Computed values

[HSE06+D3(BJ)] an S vacancy with added H near the interface of amorphous HfO2 on monolayer WS2, 1.5 Å into the monolayer WS2 from interface 1 (remark: one site in one model; the passivant doesn't stay bonded at the defect; its depth differs with its charge; this method missed its lab check): defect level (+1/0) above the valence band edge of monolayer WS2 = 1.37 eV, defect level (0/-1) above the valence band edge of monolayer WS2 = 1.91 eV